orthorhombic C₃MoTi₂ [#71] by r2SCAN → bulk elastic modulus 298 GPa
K2TeSe [P31m] by an independent-particle absorption spectrum (r2SCAN, shifted to HSE06's gap) → calculated offset of the absorption edge above Eg 2.25 eV, birefringence at 589 nm 0.907, RI at 589 nm 2.25
tetragonal AsSb₂Ta₅ [#140] by r2SCAN+rVV10 → modulus of rigidity 68 GPa, Young's modulus 182 GPa
YZr3S6 [C2/m] by r2SCAN+rVV10 → bulk elastic modulus 72 GPa